Computed values

We ran DFT-r2SCAN on dicobalt silicide in No. 189 and found that its density is 7.557 g/cm³, its mean distance to the nearest neighbour is 2.348 Å, its lattice constant a is 6.489 Å, its lattice constant c is 2.638 Å and its mean distance from the Co site to its first shell of neighbours is 2.473 Å. Experiment gives Co2Si (C37, Pnma) a density of 7.28 g/cm³. When CuAu-ordered In$_{0.5}$Ga$_{0.5}$Sb is calculated with DFT-r2SCAN, the density is 5.553 g/cm³, the mean distance to the nearest neighbour is 2.719 Å, the lattice constant a is 4.482 Å, the lattice constant c is 6.373 Å and the shortest distance from Ga to another atom is 2.688 Å. When Si13C in I-4m2 is calculated with DFT-r2SCAN, the density is 2.414 g/cm³, the mean distance to the nearest neighbour is 2.279 Å, the lattice constant a is 3.737 Å, the lattice constant c is 37.15 Å and the mean distance from the Si site to its 4 nearest neighbours is 2.309 Å. We ran DFT-r2SCAN on HgIn4Sb4Te in R3m and found that its density is 5.985 g/cm³, its mean distance to the nearest neighbour is 2.817 Å, its lattice constant a is 4.642 Å, its lattice constant c is 56.86 Å and its mean distance from the Te site to its 4 nearest neighbours is 2.883 Å. When TaTi$_{4}$S$_{6}$Se$_{4}$ in No. 156 is calculated with r²SCAN+rVV10, the density is 4.784 g/cm³, the mean distance to the nearest neighbour is 2.473 Å, the lattice constant a is 3.452 Å, the lattice constant c is 29.63 Å and the mean distance from the Ti site to its 6 nearest neighbours is 2.469 Å. When V$_{6}$MoFe in No. 200 is calculated with DFT-r2SCAN, the density is 7.171 g/cm³, the mean distance to the nearest neighbour is 2.388 Å, the lattice constant a is 4.731 Å and the shortest distance from Mo to another atom is 2.659 Å. When Nb3ZnIn2 in P4/mmm is calculated with DFT-PBEsol, the density is 8.943 g/cm³, the mean distance to the nearest neighbour is 2.838 Å, the lattice constant a is 2.903 Å, the lattice constant c is 12.64 Å and the mean distance from the Nb site to its 12 nearest neighbours is 2.930 Å. When tin ditelluride in No. 227 is calculated with DFT-r2SCAN, the density is 6.148 g/cm³, the mean distance to the nearest neighbour is 2.967 Å, the lattice constant a is 11.73 Å and the mean distance from the Te site to its 3 nearest neighbours is 2.967 Å.